Calculated properties

Within HSE06 hybrid DFT, CaMg2MnSe4 (Fmmm) is found to have a calculated largest gap near E_F of 2.199 eV, a calculated ε(lowest unoccupied) − ε(highest occupied) of 2.199 eV and a maximum site-projected spin moment of 4.494 μ_B.
Se at the As position (site 3 of 3) in Al6P2As3Sb (P3m1) (1 out of 12) was studied in HSE06 hybrid DFT (remark: doubtful), where its calculated largest gap near E_F equals 0.718 eV.
Within HSE06 hybrid DFT, a neutral O self-interstitial in SrBi2SnO6 (R3) (30-site supercell) is found to have a calculated largest gap near E_F of 3.839 eV and a calculated ε(lowest unoccupied) − ε(highest occupied) of 3.839 eV.
K at the Na position in NaLi2LaBi2 (C2/m) (1 out of 4) was studied in HSE06 hybrid DFT, where its calculated largest gap near E_F equals 0.503 eV and its calculated ε(lowest unoccupied) − ε(highest occupied) equals 0.503 eV.
Within HSE06 hybrid DFT, Gd substituting for La in LaO2 (Immm) (1 in 10) is found to have a calculated largest gap near E_F of 4.528 eV, a calculated ε(lowest unoccupied) − ε(highest occupied) of 4.528 eV, a net magnetic moment of the simulation cell (spin only) of 7 μ_B and a maximum site-projected spin moment of 6.932 μ_B.
Sn at the Sb position (site 2 of 2) in MgSb4Te7 (P-3m1) (1 out of 12) was studied in HSE06+D3(BJ) (remark: doubtful: the k-mesh, or the interpolation on it, may be too coarse), where its calculated largest gap near E_F equals 0.470 eV.
Within HSE06 hybrid DFT, Sb at the Zn position (site 2 of 6) in MgZn6Se5Te2 (R3m) (1 out of 18) is found to have a calculated largest gap near E_F of 0.703 eV, a calculated ε(lowest unoccupied) − ε(highest occupied) of 0.313 eV, a net magnetic moment of the simulation cell (spin only) of 1 μ_B and a maximum site-projected spin moment of 0.363 μ_B.
CdRhF6 (R-3) was studied in B3PW91 (remark: doubtful), where its calculated largest gap near E_F equals 2.304 eV.